We ran r²SCAN on Rb substituting for K in rhombohedral KNbO3 in R3m (1 in 7) and found that its energy of substitution is 0.41 eV. We ran PBEsol on orthorhombic Ti3GaO in Cmcm, no. 63 and found that its bulk modulus is 165 GPa.